DFT results

| Formula | Space group | System | Theory | Remark | Result |
|---|---|---|---|---|---|
| NiMn | P4/mmm | +1.5% uniaxial strain along [001] | PBE | doubtful | density of electronic states g(E) within roughly 0.4 eV on either side of the Fermi level 0.943 states/eV per atom |
| MnTi2O4 | Fd-3m | +1.5% uniaxial strain along [110] | PBEsol | - | density of electronic states g(E) within roughly 0.4 eV on either side of the Fermi level 0.535 states/eV per atom; electron spin polarization in an energy window around E_F -31.88 %; maximum spin magnetic moment on a single atom 3.602 μB; ΔE vs. the undeformed cell 1.090 meV/atom; uniaxial normal stress (compression negative) 2.199 GPa |
| Al8Ni2PtRu | C2 | - | PBE | - | density of electronic states g(E) within roughly 0.4 eV on either side of the Fermi level 0.453 states/eV per atom |
| CGePb2 | P3m1 | under 1 GPa | LDA | - | density of electronic states g(E) within roughly 0.4 eV on either side of the Fermi level 0.380 states/eV per atom |
| O4SnZn2 | Pbam | constrained to the Cd2SnO4 lattice | RPBE | doubtful | density of electronic states g(E) within roughly 0.4 eV on either side of the Fermi level 0.043 states/eV per atom |
| Zr4Ti3N7 | C2/m | -2% biaxial strain in the (001) plane | PBEsol | - | density of electronic states g(E) within roughly 0.4 eV on either side of the Fermi level 0.351 states/eV per atom; ΔE vs. the undeformed cell 14.89 meV/atom; mean in-plane normal stress in the tension-positive convention -11.05 GPa |
| FNa2P | P3 | uniaxial [0001] strain of +0.75% | PBEsol | - | density of electronic states g(E) within roughly 0.4 eV on either side of the Fermi level 0.389 states/eV per atom; ΔE vs. the undeformed cell 0.067 meV/atom; uniaxial normal stress (compression negative) 0.317 GPa |
| Ba5Ge3H | I4/mcm | - | PBE+D3(BJ) | doubtful | density of electronic states g(E) within roughly 0.4 eV on either side of the Fermi level 0.470 states/eV per atom |
| AlC2Ta3 MAX phase | - | biaxially strained by +1.5% in the (10-10) plane | LDA | - | density of electronic states g(E) within roughly 0.4 eV on either side of the Fermi level 0.209 states/eV per atom |
| Nb3Se8Ta | P2/m | biaxially strained by +0.5% in the (100) plane | PBEsol | - | density of electronic states g(E) within roughly 0.4 eV on either side of the Fermi level 0.643 states/eV per atom; ΔE vs. the undeformed cell 0.418 meV/atom; mean in-plane normal stress in the tension-positive convention 0.747 GPa |
| MoReS8W2 | P-6m2 | shear strain of +1.5% between the [1-100] and [0001] directions | PBE+D3(BJ) | - | density of electronic states g(E) within roughly 0.4 eV on either side of the Fermi level 0.256 states/eV per atom; electron spin polarization in an energy window around E_F 13.05 %; maximum spin magnetic moment on a single atom 0.235 μB; ΔE vs. the undeformed cell 0.274 meV/atom; stress in shear 0.341 GPa |
| MoNb3Si8 | P2/m | - | WC | - | density of electronic states g(E) within roughly 0.4 eV on either side of the Fermi level 0.300 states/eV per atom |